Simulation summary

Within r2SCAN, S<sub>i</sub> in trinickel silicide (Ni<sub>3</sub>Si) (Pm-3m) (energetically preferred site, S with 6 Ni and 2 Si neighbors) is found to have a Bader charge of S of -1.02 e and a Bader volume of S of 12.7 Å³.